- ferroelectric LiTaO3 (space group R3c, #161), gold in an interstitial position: r²SCAN (remark: the guest may have taken a host atom's site) QTAIM charge of the Au atom with the defect in the +5 charge state 1.70 e, QTAIM charge of the Au atom with the defect in the +4 charge state 1.44 e, QTAIM charge of the Au atom with the defect in the +2 charge state 0.90 e, QTAIM charge of the Au atom with the defect in the +1 charge state 0.53 e